Calculated properties

formula & symmetry & theory & max. NQR freq. (Mg) [MHz] \\
\hline
trigonal PbMgOsO6 & P312 & r²SCAN & 0.106 \\